Calculated properties

Formula & Space group & System & Functional & Result \\
\hline
Ru2NiAl2 & I4mm & - & r2SCAN & unit-cell parameter a 2.955 angstrom; c-axis lattice parameter 14.64 angstrom; ρ 8.177 g/cc; ⟨dNN⟩ 2.534 angstrom; separation of the closest pair of atoms 2.499 angstrom \\
Zr3Co4Ge4 & C2/m & zinc at the cobalt position, sublattice concentration 1/12 & r2SCAN & unit-cell parameter a 7.637 angstrom; b lattice parameter 12.91 angstrom; c-axis lattice parameter 3.857 angstrom; average distance from the dopant site to its 10 nearest neighbors 2.677 angstrom; ΔV/V (per-atom volumes) 0.973 % \\
Sb3AsTe3 & C2/m & - & r²SCAN+D3(BJ) & unit-cell parameter a 7.278 angstrom; b lattice parameter 4.208 angstrom; c-axis lattice parameter 27.96 angstrom \\
InAl2As2Sb & I-4m2 & germanium at the arsenic position, sublattice concentration 1/10 & r2SCAN & unit-cell parameter a 4.227 angstrom; c-axis lattice parameter 18.01 angstrom; average distance from the dopant site to its 4 nearest neighbors 2.539 angstrom; ΔV/V (per-atom volumes) 0.178 % \\
ScPtAgIn & F-43m & - & r2SCAN & unit-cell parameter a 6.628 angstrom; ρ 10.56 g/cc; ⟨dNN⟩ 2.870 angstrom; separation of the closest pair of atoms 2.870 angstrom \\
TaNbSe8 & P422 & - & r2SCAN & unit-cell parameter a 5.961 angstrom; c-axis lattice parameter 6.447 angstrom; ρ 6.564 g/cc; ⟨dNN⟩ 2.566 angstrom; separation of the closest pair of atoms 2.537 angstrom \\
Y3Sc7 & - & (100) thin film, ~8 Å thick ({110} of the parent cubic lattice) & PBEsol & unit-cell parameter a 4.685 angstrom; b lattice parameter 6.623 angstrom; ⟨dNN⟩ 3.212 angstrom; vertical distance between the top and bottom atoms 6.558 angstrom \\
MgGe2O5 & C2/c & Al substituting for Ge (4-fold site), 1 in 8 & r2SCAN & unit-cell parameter a 7.144 angstrom; b lattice parameter 8.174 angstrom; c-axis lattice parameter 7.018 angstrom; average distance from the dopant site to its 4 nearest neighbors 1.762 angstrom; ΔV/V (per-atom volumes) -0.188 % \\
Nb2AlC MAX phase & - & selenium at the carbon position, sublattice concentration 1/8 & r2SCAN & unit-cell parameter a 3.135 angstrom; c-axis lattice parameter 14.12 angstrom; average distance from the dopant site to its 6 nearest neighbors 2.420 angstrom; ΔV/V (per-atom volumes) 3.191 % \\
Heusler TiCo2Al & - & tungsten at the titanium position, sublattice concentration 1/8 & r2SCAN & unit-cell parameter a 5.812 angstrom; average distance from the dopant site to its 8 nearest neighbors 2.495 angstrom; ΔV/V (per-atom volumes) 0.663 % \\
MgY3N & Pm-3m & - & r2SCAN & unit-cell parameter a 4.880 angstrom \\
SrMgIn2Al & I-4m2 & - & r2SCAN & unit-cell parameter a 4.599 angstrom; c-axis lattice parameter 12.42 angstrom \\
Ba3FeN3 & P63/m & chlorine at the nitrogen position, sublattice concentration 1/12 & PBEsol & unit-cell parameter a 8.052 angstrom; c-axis lattice parameter 5.570 angstrom; ⟨dNN⟩ at the dopant site 2.304 angstrom; ΔV/V (per-atom volumes) 3.893 % \\
In4PAsSb2 & P-4m2 & tin at the indium position (next to 2 P and 2 Sb), sublattice concentration 1/16 & r2SCAN & unit-cell parameter a 4.464 angstrom; c-axis lattice parameter 12.53 angstrom; average distance from the dopant site to its 4 nearest neighbors 2.731 angstrom; ΔV/V (per-atom volumes) 0.621 % \\
HfZr3MoC5 & R3m & boron at the carbon position (site 3 of 5), sublattice concentration 1/15 & r2SCAN & unit-cell parameter a 3.274 angstrom; c-axis lattice parameter 40.11 angstrom; average distance from the dopant site to its 6 nearest neighbors 2.374 angstrom; ΔV/V (per-atom volumes) 0.795 % \\
Au4Ag4Sn & I4/mmm & - & r2SCAN & unit-cell parameter a 9.034 angstrom; c-axis lattice parameter 3.979 angstrom \\
Hf3Pd4Si4 & Immm & Ge substituting for Si (next to 6 Hf, 2 Pd and 1 Si), 5% Ge & r2SCAN & unit-cell parameter a 3.964 angstrom; b lattice parameter 6.762 angstrom; c-axis lattice parameter 13.05 angstrom; average distance from the dopant site to its 9 nearest neighbors 2.752 angstrom; ΔV/V (per-atom volumes) 0.259 % \\
Ti5Cu & Cmmm & platinum at the copper position, sublattice concentration 1/6 & r2SCAN & unit-cell parameter a 3.999 angstrom; b lattice parameter 12.11 angstrom; c-axis lattice parameter 4.028 angstrom; average distance from the dopant site to its 12 nearest neighbors 2.839 angstrom; ΔV/V (per-atom volumes) 0.546 % \\
In5Al2P7 & P1 & silicon at the aluminum position (site 1 of 2), sublattice concentration 1/4 & r2SCAN & unit-cell parameter a 4.116 angstrom; b lattice parameter 7.051 angstrom; c-axis lattice parameter 12.18 angstrom; average distance from the dopant site to its 4 nearest neighbors 2.312 angstrom; ΔV/V (per-atom volumes) -0.334 % \\
Ta3Sn & Pm-3n & lanthanum at the tantalum position, sublattice concentration 1/24 & r2SCAN & unit-cell parameter a 5.336 angstrom; average distance from the dopant site to its 14 nearest neighbors 3.199 angstrom; ΔV/V (per-atom volumes) 2.441 % \\
YbZn11 & I41/amd & cadmium at the zinc position (site 1 of 3), sublattice concentration 1/22 & r2SCAN & unit-cell parameter a 10.53 angstrom; c-axis lattice parameter 6.740 angstrom; average distance from the dopant site to its 12 nearest neighbors 2.856 angstrom; ΔV/V (per-atom volumes) 1.873 % \\
L12 TaRh3 & - & tin at the rhodium position, sublattice concentration 1/24 & r2SCAN & unit-cell parameter a 3.882 angstrom; average distance from the dopant site to its 12 nearest neighbors 2.799 angstrom; ΔV/V (per-atom volumes) 1.431 % \\
CrPt2 & Fmmm & - & r2SCAN & unit-cell parameter a 3.882 angstrom; b lattice parameter 3.890 angstrom; c-axis lattice parameter 11.55 angstrom \\
SrMg6Zn4 & P-6m2 & - & r2SCAN & unit-cell parameter a 7.722 angstrom; c-axis lattice parameter 4.503 angstrom \\